Simulation summary

We ran DFT (PBEsol) on AlZnBaSi2 (I-4m2) and found that its electrical resistivity at 300 K is 39.3 μΩ cm.

When Sr2MgCu (P4mm) is calculated with r2SCAN meta-GGA (remark: doubtful), the electrical resistivity at 300 K is 24.2 μΩ cm.

We ran DFT (PBEsol) on Al8Sc3Ba (P3m1) and found that its electrical resistivity at 300 K is 50.4 μΩ cm.

We ran DFT (PBEsol) on ZnAgMg6 (I4/mmm) and found that its electrical resistivity at 300 K is 6.5 μΩ cm.

We ran r2SCAN meta-GGA on Al3Nb2Hf2 (P6/mmm) and found that its electrical resistivity at 300 K is 51.0 μΩ cm.

We ran DFT (PBEsol) on TiHfSb (I4mm) (on the lattice of TiNbSb) and found that its electrical resistivity at 300 K is 35.6 μΩ cm.

When L12 Pt3Ti is calculated with r2SCAN meta-GGA, the electrical resistivity at 300 K is 14.5 μΩ cm.

We ran DFT (PBEsol) on YGa3Al2 (P-3m1) and found that its electrical resistivity at 300 K is 14.1 μΩ cm.

When ZnPt5 (P4/mmm) is calculated with r2SCAN meta-GGA, the electrical resistivity at 300 K is 17.4 μΩ cm.

When CuY2Lu (P4/mmm) is calculated with DFT (PBEsol), the electrical resistivity at 300 K is 54.2 μΩ cm.

We ran r2SCAN meta-GGA on GaPdZr2 (P4/mmm) and found that its electrical resistivity at 300 K is 29.8 μΩ cm.

When Al2MgSi2 (P-3m1) is calculated with DFT (PBEsol), the electrical resistivity at 300 K is 46.0 μΩ cm.

When Zr4C2SSe (P-6m2) is calculated with r2SCAN meta-GGA, the electrical resistivity at 300 K is 17.1 μΩ cm.

We ran DFT (PBEsol) on Ga3CoY2 (Cm) and found that its electrical resistivity at 300 K is 61.6 μΩ cm.

When Cu (Fm-3m) (+3.6% shear strain between [001] and [110]) is calculated with DFT (PBEsol), the electrical resistivity at 300 K is 1.7 μΩ cm. In experiments on unstrained Cu (fcc, Fm-3m), the resistivity is 1.7 μΩ cm (298 K).

When Mg3Y (P6_3/mmc) (lattice parameters set to YAl3 values) is calculated with r2SCAN meta-GGA, the electrical resistivity at 300 K is 34.0 μΩ cm.